{"formula": "CoAg2Ni6Cu6", "sg": "Fmm2", "case": "at 6 GPa", "xc": "PBEsol+DMFT", "largest lasting moment of a d shell in the paramagnet [μB]": 1.488, "largest instantaneous moment of a d shell [μB]": 1.787, "mass enhancement of the quasiparticles": 3.502}
{"formula": "nickel trichloride", "sg": "R-3", "xc": "HSEsol", "largest spin moment on one atom [μB]": 1.025}
{"formula": "Ta3Ti4", "sg": "I4/mmm", "xc": "HSE", "remark": "doubtful: it relaxed to a cell whose proportions differ from the given one's by over 8%", "density of states within about 0.2 eV of the Fermi level [states/eV per atom]": 1.347}
{"formula": "C11H8BrN3O", "sg": "P-1", "case": "pressure: 2 GPa", "xc": "r2SCAN+D3(BJ)", "remark": "doubtful", "mean electron mass [m_e]": 2.48}
{"formula": "W3S2Se4", "sg": "P3m1", "case": "+0.5% strain applied along the [11-20] axis", "xc": "r2SCAN+D3(BJ)", "calculated smallest direct gap [eV]": 0.822}
{"formula": "ZrAg3S4", "sg": "P-43m", "xc": "GGA-PBEsol", "density of states within about 0.2 eV of the Fermi level [states/eV per atom]": 0.898, "shear modulus (Hill average) [GPa]": 10.25, "Young's modulus (Hill average) [GPa]": 27.28, "elastic constant C11 [GPa]": 60.10, "elastic constant C12 [GPa]": 10.28, "elastic constant C44 [GPa]": 5.10}
{"formula": "RbKOsO2F4", "sg": "Cm", "case": "pressure: 4 GPa", "xc": "HSEsol", "calculated smallest direct gap [eV]": 3.123}
{"formula": "Ti5Ir3Ga2", "sg": "P3m1", "xc": "OFR2", "remark": "doubtful: it includes the strain energy of another functional's geometry", "energy of formation [eV/atom]": -0.4}